Calculated properties

formation of Mo(NH)Cl₃* and HCl* from Mo(NH)Cl₄* and H* on the (001) facet of β-Mo₂N terminated by both molybdenum and nitrogen
functional: RPBE//rev-vdW-DF2
remark: this method puts whole depositions too far uphill; the program warned about an electronic state
reaction energy (each species adsorbed separately): 1.26 eV

nitrogen incorporated in place of oxygen in an amorphous In-Ga-O network (In-to-Ga ratio of 2 to 1), mean across sites, EF at CBM, reservoirs ½N₂ and ½O₂
functional: DD-PBE0
remark: a learned potential made the glass; not checked against measurements, and a related check on crystals missed; a single hole may be bound too weakly
formation energy (charge 0): 4.69 eV

Ru(0001) surface with a 1/4 ML p(2×2) oxygen adlayer in hcp hollow sites, surface Ru atom (bonded to 9 Ru, and to Cl of the adsorbate; 1.2 Å below the adsorbate-free surface's top heavy atom; one of 2 alike) beside the adsorbed product of the step TiCl4 → TiCl3* + Cl*, coverage = 0.99/nm2
functional: PBEsol ΔSCF on r2SCAN+rVV10 geometries
remark: its lab check passed, but had no case like this; the product may have lower forms
core-level Ru 3d5/2 binding energy (from the Fermi level, calibrated to one measured line): 279.67 eV
core-level Ru 3d5/2 binding-energy shift (relative to the substrate's own line): -0.32 eV

regular O atom near the interface of an amorphous Al₂O₃ film on a bixbyite In₂O₃(001) surface, 1.2 Å into the amorphous Al2O3 from interface 1, total charge +1, reaction: O-H → H on another O, sought towards the channel's middle
functional: DFT-HSE06
remark: one path at one site in one model; the products have a lower arrangement; not checked against measurements
reverse barrier: 0.13 eV
reaction energy (final less initial state): 1.07 eV

amorphous HfO2 with 6.7 F per nm², reaction Hf* + TMEDA(g) → Hf(TMEDA)* (TMEDA = tetramethylethylenediamine) at a top Hf atom (originally bonded to 5 F and 1 O), 1.19 nm² cell
functional: HSE06-D3(BJ)//r2SCAN+rVV10
remark: not checked against measurements; a state may be metastable; one patch of a glass that a learned potential made; the surface is metastable, as it has a lower form
reaction energy of the ligand's uptake: -2.06 eV

bare NiAl(110) surface, surface Ni atom (bonded to 6 Al and 4 Ni, and to C of the adsorbate; 0.1 Å above the adsorbate-free surface's top heavy atom; one of 2 alike) beside intact adsorbed CoCp(CO)2, coverage = 1.08/nm2
functional: PBEsol ΔSCF on r2SCAN+rVV10 geometries
remark: its lab check passed, but had no case like this
core-level Ni 2p3/2 binding energy (from the Fermi level, calibrated to one measured line): 853.27 eV
core-level Ni 2p3/2 binding-energy shift (relative to the substrate's own line): 0.40 eV

amorphous Al₂O₃ with 7.2 OH/nm², reaction O-H* + AlMe2(OiPr) → O-AlMe(OiPr)* + CH4 (AlMe2(OiPr) = isopropoxodimethylaluminium) at a full inhibitor layer of acetylacetone (enol) (bound by Hacac + OH* → C5H7O2* + H2O; 3.6 per nm²), cell footprint 1.11 nm²
functional: r2SCAN+rVV10
remark: not checked against measurements; one patch of a glass that a learned potential made; the slab has a lower form
transition-state energy (relative to the separated reactants): -0.01 eV
activation barrier (from the adsorbed state): 1.62 eV
shift of the transition-state energy by the inhibitor (inhibited less uninhibited surface, each at its best site): 1.89 eV
reaction energy (from the separated reactants to the adsorbed products): -1.90 eV
reaction energy (from the separated reactants to the separated products): -1.86 eV

silicon at the [11̄0] tilt Σ11 (113) symmetric coincidence-site-lattice grain boundary in FCC Cu, one segregated atom for every 0.85 nm² of boundary
functional: DFT-PBEsol
remark: only its sign in r2SCAN was checked against measurements
Rice-Wang change in the work of separation per solute atom (negative if embrittling) (solute at its most stable site on either fracture surface): -0.32 eV

the gas-phase dissociation ReO2Me → ReO2 + CH3
functional: B2GP-PLYP-D3(BJ)//ωB97X-D3(BJ)
remark: not checked against measurements
bond dissociation energy at 0 K: 3.53 eV

As dangling bond (backed by one Al, one Ga and one In) near the interface of Al₂O₃ on As-terminated In₀.₅Ga₀.₅As(001), depth 0.8 Å in In₀.₅Ga₀.₅As from interface 2, between its lower As-terminated (001) face and Al₂O₃
functional: HISS
remark: one site in one model; a metastable level in HSE06; the carrier is trapped on other atoms nearby; the same calculation in HSE06 failed its lab check on Si and SiC
transition level above valence band of In0.5Ga0.5As (0/-1): 0.41 eV

surface reaction CH₂C(O)CC(CH)O(ads) + O(ads) → CH₂C(O)CC(C)O(ads) + OH(ads) on Mo(110)
functional: harmonic transition-state theory on rev-vdW-DF2
remark: this method missed its lab check on barriers
log10 of the forward rate constant in s⁻¹ (200 °C, per site at unit coverages): -1.1
log10 of the forward rate constant in s⁻¹ (300 °C, per site at unit coverages): 1.3
log10 of the forward rate constant in s⁻¹ (400 °C, per site at unit coverages): 2.9
log10 of the backward rate constant in s⁻¹ (300 °C, per site at unit coverages): 8.1

gaseous Hf(SiH3)(OMe)3, name: trimethoxo(silyl)hafnium
functional: PBE0-D3(BJ)//ωB97X-D3(BJ)
remark: not checked against measurements; the ion is at best metastable
anion vertical detachment energy: 0.96 eV

a-InGaZnO₄ (cooling rate 3 K/ps), Zn atom (bonded to 4 O at 1.94 to 2.08 Å), quenched structure 7, no defects
functional: DFT-r2SCAN
remark: such values missed their lab check; a learned potential made the glass
quadrupole coupling C_Q of ⁶⁷Zn: 22.8 MHz
field-gradient asymmetry η: 0.12

a 4-atom W cluster on TiN(111), with a full layer of O in the places of the next N, and H on one O in three, unreacted with the surface
functional: r2SCAN+rVV10
remark: this method missed its lab check; a much lower form may have been missed; rests on an intact structure that is metastable against reacting with the surface; the flat form may be barely stable, or a saddle; an idealized termination
energy of the heaped or upright form less the flat-lying form: -3.64 eV

isolated system of one neutral scandium atom and one neutral tungsten atom, lowest-energy electronic solution found, head-on encounter, energy as ECM
functional: scalar-relativistic Hartree-Fock
remark: not checked against measurements
distance of closest approach (at 300 eV): 0.845 Å
distance of closest approach (at 1000 eV): 0.618 Å
distance of closest approach (at 3000 eV): 0.4403 Å

porous organosilicate glass (SiCOH) with two methyl groups to three Si (modelled as Si27C18O45H54), reaction Si-O + NH3 → Si-NH2 + H-O of one molecule with one Si-O bond, at the bond with the lowest transition state found
functional: PBE0-D3(BJ) on r2SCAN+rVV10 geometries
remark: barely checked against measurements; the glass is a bond-switching model; probably about 0.2 eV too low, to judge by coupled cluster on molecules
activation barrier (from the molecule's lowest state beside the bond): 1.07 eV